Al$_{3}$CdP$_{2}$Ti$_{12}$ in P-6; DFT-r2SCAN; calculated density: 4.649 g/cc; mean nearest-neighbor separation: 2.615 Å; unit-cell edge length a: 7.222 Å; cell length c: 6.562 Å; mean Cd–neighbor distance (11 nearest neighbors): 2.898 Å; mean Al–neighbor distance (11 nearest neighbors): 2.848 Å
(10-10) AuCu$_{2}$Y$_{4}$Zn surface in R-3m, thickness t = 5.7 Å; PET-OMAD-S (machine-learned potential); specific surface energy: 1.10 J m-2
C$_{6}$GeSi$_{5}$Sn$_{2}$ in P1; DFT-r2SCAN; unit-cell edge length a: 3.196 Å; cell parameter along the b axis: 5.800 Å; cell length c: 10.11 Å
PdPt$_{4}$Zr in Cmcm; DFT-HSE06; calculated band gap: 0.00 eV
AuBi$_{2}$In$_{8}$, slab model of the (100) surface, film thickness ~8 Å, plane indexed on the ordered lattice, Ag replacing the outermost In atoms; DFT-HSE06; electron work function: 4.03 eV
AuCTi$_{3}$ in Pm-3m, Mg replacing Ti, substituted fraction x = 1/21; DFT-HSE06 (remark: doubtful: it includes the strain energy of another functional's geometry); substitution energy: 1.45 eV
In$_{3}$Mg$_{5}$Sr$_{2}$ in P-4m2, neutral interstitial Sr, periodic cell with 30 atoms; DFT-HSE06; D(E) averaged from about 0.4 eV below to about 0.4 eV above E$_{F}$: 0.354 states/eV per atom
HfS$_{6}$TaZr in P312, neutral vacancy on the S sublattice, periodic cell with 27 atoms; HSE06+D3(BJ); D(E) averaged from about 0.4 eV below to about 0.4 eV above E$_{F}$: 0.310 states/eV per atom
HfZr3CN3 in P4mm, (110) surface, 11.4 Å film; HISS; calculated band gap: 0.00 eV
(0001) InPd$_{3}$ surface in P6$_{3}$/mmc, thickness t = 11.3 Å; MS-PBEl; calculated band gap: 0.00 eV
Ag$_{2}$Br$_{2}$SSr$_{2}$Te in Imma; BEEF-vdW; hole conductivity effective mass (directional harmonic mean): 0.665 m₀
Ag$_{5}$Ga$_{6}$Mg in C2/m; r²SCAN+SOC; D(E) averaged from about 0.4 eV below to about 0.4 eV above E$_{F}$: 0.318 states/eV per atom
Al$_{3}$Cu$_{2}$Ni in P4/mmm; DFT (LDA); D(E) averaged from about 0.2 eV below to about 0.2 eV above E$_{F}$: 0.229 states/eV per atom
MoSiZr in Pnma; DFT-r2SCAN; calculated density: 7.068 g/cc; mean nearest-neighbor separation: 2.599 Å; unit-cell edge length a: 6.986 Å; cell parameter along the b axis: 3.523 Å; cell length c: 8.219 Å; mean Zr–neighbor distance (9 nearest neighbors): 2.904 Å
kotulskite (palladium monotelluride), Bi replacing Pd, 6.25% Bi doping; SCAN; D(E) averaged from about 0.4 eV below to about 0.4 eV above E$_{F}$: 0.511 states/eV per atom
MgO$_{4}$SnZn in Cm, neutral vacancy on the Sn sublattice (6-fold site), periodic cell with 28 atoms; DFT-PBEsol; calculated energy gap between occupied and unoccupied states: 0.000 eV
I$_{6}$NbRb in R-3; PET-OMAD-S (machine-learned potential); bulk modulus B$_{0}$: 10 GPa
In$_{3}$Pd$_{12}$Sb in P4/mmm, neutral vacancy on the In sublattice (site 2 of 2), vs. pure elements, 32 atoms/cell; DFT-HSE06 (remark: doubtful: it includes the strain energy of another functional's geometry); formation energy E$_{f}$: 3.96 eV
AgMgPd$_{2}$ in P4/mmm, Au replacing Pd, substituted fraction x = 1/16; BEEF-vdW (remark: doubtful: the average over energy may be far from the value at the Fermi level itself, and can even change the other way); D(E) averaged from about 0.4 eV below to about 0.4 eV above E$_{F}$: 0.300 states/eV per atom
MgCd2Zn5O8 in Pm, neutral Zn vacancy (site 3 of 5), 32-atom cell; DFT-r2SCAN; net μ$_{spin}$ per cell: 2 Bohr magnetons; largest on-site spin moment: 0.512 Bohr magnetons
As$_{2}$Cu$_{4}$Sr in P4$_{2}$/mnm, Zn replacing Cu, substituted fraction x = 1/16; DFT-r2SCAN; substitution energy: -0.01 eV
ordered SnSe$_{0.5}$Te$_{0.5}$ in I4$_{1}$/amd; DFT-PBEsol; reflectance at 589 nm: 72.64 %; refractive index at a wavelength of 589 nm: 3.465; refractive index at a wavelength of 193 nm: 1.375; k at 193 nm: 1.999
Ca$_{2}$LiNSe in P4/mmm, neutral Xe interstitial, vs. pure elements, 40 atoms/cell; DFT-PBEsol; formation energy E$_{f}$: 5.58 eV
Co$_{3}$Cu$_{3}$Ni$_{2}$ in R3m; EAM (force field); bulk modulus B$_{0}$: 150 GPa
AlGa3Se2S2Te2 in P1; DFT-r2SCAN; strong optical absorption onset E$_{onset}$ at 10 μm⁻¹: 2.888 eV; reflectance at 589 nm: 22.96 %; refractive index at a wavelength of 589 nm: 2.840; k at 589 nm: 0.000; refractive index at a wavelength of 193 nm: 2.041; k at 193 nm: 1.961
As$_{2}$NbRh in Pnma, Ni replacing Rh, substituted fraction x = 1/8; MACE-MPA-0 (machine-learned potential); substitution energy: 0.36 eV
TiNb3C2N2 in I4/mmm, neutral Nb vacancy (next to 4 C and 2 N), 32-atom cell, from the pure elements; DFT-HSE06 (remark: doubtful: it includes the strain energy of another functional's geometry); formation energy E$_{f}$: 3.73 eV
Ga2Al3O8 in C2/m, P substituting for O (site 1 of 3), 1 in 16; DFT (LDA) (remark: doubtful: it includes the strain energy of another functional's geometry); substitution energy: 5.67 eV
Ni4ZnO5 in C2/m, neutral O vacancy (next to 4 Ni and 2 Zn), 30-atom cell; r²SCAN+rVV10 (remark: not the ground state); net μ$_{spin}$ per cell: 22.06 Bohr magnetons; largest on-site spin moment: 1.682 Bohr magnetons
(100) As$_{2}$CdSr$_{2}$ surface in Cmc2$_{1}$, thickness t = 8.8 Å; DFT (LDA); ionization energy: 3.58 eV
AlSb$_{2}$Ti$_{5}$ in I4/mcm; PET-OMAD-S (machine-learned potential); elastic constant C$_{44}$: 44.60 GPa; ν (Hill average): 0.276; isotropic aggregate V$_{P}$: 5.687 km s⁻¹; transverse elastic wave velocity in the polycrystal: 3.164 km s⁻¹; elastic-constant Debye temperature T$_{D}$: 405.2 K
(110) Al$_{2}$CoFe surface in Fm-3m, thickness t = 8.0 Å; PBEsol+DMFT; calculated band gap: 0.00 eV